compound & symmetry & case & theory & remark & density of states within about 0.4 eV of the Fermi level [states/eV per atom] \\
\hline
Laves phase KBi$_2$ & - & Sb substituting for Bi, sublattice concentration 1/16 & DFT-PBE & doubtful: the k-mesh, or the interpolation on it, may be too coarse & 0.303 \\
BaSc4Si3 & P4/mmm & neutral Si vacancy (5-fold site), 32-atom cell & DFT-r2SCAN & - & 0.705 \\
ordered PdTe$_{0.5}$Se$_{1.5}$ & Pc & neutral vacant Pd site (next to 4 Se and 2 Te), 24 atoms/cell & rev-vdW-DF2 & - & 0.580 \\
Ga$_3$AsSb$_2$ & P3m1 & Se substituting for Sb (site 2 of 2), sublattice concentration 1/8 & DFT-r2SCAN & - & 0.122 \\